First-principles data

At the LDA level, Ge substituting for In (next to 1 As and 3 P) in In3Al2P2As3 in Cm (1 in 9) (remark: doubtful: it includes the strain energy of another functional's geometry) shows a substitution energy of 1.13 eV.
At the PBEsol level, GeSi5C5Sn in P3m1 shows a density of states within about 0.4 eV of the Fermi level of 0.141 states/eV per atom.
According to HSE06@PBE, the (0001) surface of beta-Si3N4 in P63/m (7.3 Å film) has a theoretical band gap of 3.26 eV. In experiments on bulk Si3N4 (amorphous), the band gap is 5.0 eV (298 K).
According to r2SCAN, a (001)-oriented surface of cubic strontium disilicide (slab thickness = 6.5 Å) has a work function of 3.39 eV.
According to LDA, a neutral Cs vacancy ($\mathrm{V_{Cs}}$) in Cs$_2$ClI in R-3m (28-site supercell) has a mean outward shift of the defect site's first shell of neighbours of 0.286 Å and a largest shift of a host atom of 0.334 Å.
At the PBEsol level, a (10-10)-oriented surface of zirconium mononitride in P6$_3$/mmc (slab thickness = 11.0 Å) shows a surface energy of 2.38 J/m².
According to PBE+D3, PbCaF$_4$ in P2$_1$/m has a theoretical widest gap near the Fermi level of 4.922 eV and a theoretical gap between filled and empty levels of 4.922 eV.
At the SevenNet-l3i5 (machine-learned potential) level, the (100) surface of CdMnS2 in Pmn21 (6.1 Å film) shows a surface energy of 0.34 J/m².
According to r2SCAN+rVV10, neutral antisite S on the Mo sublattice ($\mathrm{S_{Mo}}$) in molybdenite (molybdenum disulphide) in P6$_3$/mmc (+1% biaxial strain in the (0001) plane, 24-atom supercell) has a theoretical widest gap near the Fermi level of 0.245 eV and a theoretical gap between filled and empty levels of 0.067 eV.
According to PBEsol, a (11-20)-oriented surface of hcp rhenium (slab thickness = 4.1 Å) has a mean distance to the nearest neighbour of 2.520 Å, a distance between the film's outermost nuclei of 2.508 Å and a shortest distance between two atoms of 2.508 Å.
According to PBE, a (11-20)-oriented surface of MoZrN$_2$ in P-6m2 (slab thickness = 5.5 Å) has a surface energy of 0.97 J/m².
At the PBEsol level, Heusler Ni$_2$MnGe shows a net magnetic moment of 0.96 μB per atom.
At the PBEsol level, a neutral Al vacancy ($\mathrm{V_{Al}}$) in AlGa$_3$N$_2$P$_2$ in Cm (32-site supercell) (remark: doubtful: the moment doesn't fit the electron count, so bands are partly filled on this k-mesh) shows a net spin moment of the cell of 0.778 μB and a largest spin moment on one atom of 0.161 μB.
At the PBE level, Ge substituting for As ($\mathrm{Ge_{As}}$) in cubic aluminum arsenide (1/27 substitution) (remark: doubtful) shows a net spin moment of the cell of 0.241 μB and a largest spin moment on one atom of 0.020 μB.
According to PBEsol, a (11-20)-oriented surface of AlInN$_2$ in P3m1 (slab thickness = 5.0 Å) has an ionization potential of 5.19 eV.
According to PBEsol, GeSiO$_4$ in Cmmm has a shear modulus (Hill average) of 167.6 GPa, a Young's modulus (Hill average) of 414.7 GPa, a Poisson's ratio (Hill average) of 0.237, a longitudinal speed of sound in a polycrystal of 9.592 km/s, a transverse speed of sound in a polycrystal of 5.631 km/s and an elastic Debye temperature of 906.2 K.